Computed values

(101) Zn2Cu10Ca surface [Fmmm, #69] / r2SCAN meta-GGA / surface energy γ: 1.40 J m⁻²
BeZn4S5 [I-4m2, #119] / HSE06 hybrid DFT / average volume per atom: 18.8 Å^3/atom
(10-10) Sn4Zn2Li3 surface [P63/mmc, #194] / r2SCAN+rVV10 / surface energy γ: 0.92 J m⁻²
AlPt3Ca3 [Cmcm, #63] / r2SCAN meta-GGA / shear elastic modulus: 32 GPa / Young's modulus E: 84 GPa